Computed values

Task: estimate the r2SCAN result for CuSnAl (Ima2).
Answer: density of states within about 0.4 eV of the Fermi level 0.296 states/eV per atom, highest zone-centre vibration of the computed cell 232.3 cm⁻¹ and energy of mixing from Al2Cu and Sn2Cu in the I4/mcm structure 60.63 meV/atom

Task: estimate the LDA result for ScYO2 (R-3m) (on the lattice of LaYO2).
Answer: calculated band gap 0.00 eV

Task: estimate the r2SCAN result for NaICl6 (R-3).
Answer: elastic constant C13 8.77 GPa, elastic constant C33 24.95 GPa, elastic constant C44 7.93 GPa, Poisson's ratio (Hill average) 0.275, longitudinal speed of sound in a polycrystal 2.856 km/s and transverse speed of sound in a polycrystal 1.591 km/s

Task: estimate the LAK result for Cd3BeSe4 (P-43m).
Answer: volume 26.7 Å³/atom

Q: What does PBEsol give for In6P5N (C222)?
A: The elastic Debye temperature is 296.6 K.

Q: What does PBEsol give for Ir8MoCr (P4/m)?
A: The lowest optical phonon at the zone centre (negative if imaginary) is 78.47 cm⁻¹.

Task: estimate the PBEsol+SOC result for In2Al2AsBi3 (P3m1).
Answer: volume 32.5 Å³/atom

Task: estimate the PBEsol result for Al3Ru4W (P4/mmm).
Answer: density of states within about 0.2 eV of the Fermi level 0.337 states/eV per atom, shear modulus (Hill average) 128.3 GPa, Young's modulus (Hill average) 328.9 GPa, elastic constant C11 429.6 GPa, elastic constant C12 163.6 GPa and elastic constant C13 161.2 GPa

Task: estimate the r2SCAN+D3(BJ) result for YSc3S6 (Cm).
Answer: volume 22.3 Å³/atom

Task: estimate the PET-OMAD-S (machine-learned potential) result for MgBaAsBr (P4/nmm) (+2% biaxial strain in (110), no Poisson relaxation).
Answer: energy relative to the unstrained cell 5.110 meV/atom and mean in-plane stress, positive in tension 1.360 GPa

Q: What does r2SCAN give for Mg5CdPt4Au2 (I4/mmm) (at 5 GPa)?
A: The density of states within about 0.4 eV of the Fermi level is 0.230 states/eV per atom.

Q: What does optB88-vdW give for TiRh7 (Fm-3m)?
A: The volume is 14.3 Å³/atom.

Q: What does WC give for niobium(II) oxide (R-3m)?
A: The calculated band gap is 0.00 eV.
In the lab, NbO (phase not stated) shows a band gap of 0 eV (a metal, no gap).

Task: estimate the LDA result for CuCaBa (I4mm).
Answer: density of states within about 0.2 eV of the Fermi level 1.064 states/eV per atom and mean Fermi velocity 3.322 10⁵ m/s

Q: What does HSE06 give for CdCa4Ba (P4/mmm) (biaxial ε∥ = -1.5%, (001) plane)?
A: The volume is 41.6 Å³/atom.

Q: What does HSE06 give for Sc3Ag2Zn (P4/mmm) (on the lattice of Sc3Ni2Zn)?
A: The density of states within about 0.2 eV of the Fermi level is 0.472 states/eV per atom.